DFT-r2SCAN gives LuLiRb2F6 (Fm-3m, No. 225) a net magnetic moment of 0.00 μB per atom.
DFT-r2SCAN predicts that Ba2CO2F4 (C2/m, No. 12) has a net magnetic moment of 0.00 μB per atom.
DFT-PBE predicts that Co2KS2 (I4/mmm, No. 139) has a net magnetic moment of 0.37 μB per atom.
DFT-PBE gives Ga2BaSiS6 (P1, No. 1) a net magnetic moment of 0.00 μB per atom.